Simulation summary

According to r2SCAN+D4, LiSiON [Pca21] has a N EFG Vzz of -3.57 10²¹ V/m², an EFG asymmetry parameter η at N of 0.01 and an upper NQR transition frequency ν_+ of ¹⁴N of 1.329 MHz.